DFT results

With DFT-PBEsol, we obtain for SrAuSb in P-6m2 (uniaxial strain ε = -1.6% along [11-20]) (remark: without LO-TO splitting) a highest optical phonon frequency at Γ of 163 cm⁻¹.